Simulation summary

We ran PET-OMAD-S (machine-learned potential) on Ag2HgSnSTe3 in Cc, no. 9 and found that its formation energy is -0.11 eV per atom.
When HfFe4Cu in F-43m is calculated with DFT-PBEsol, the formation energy is -0.11 eV per atom.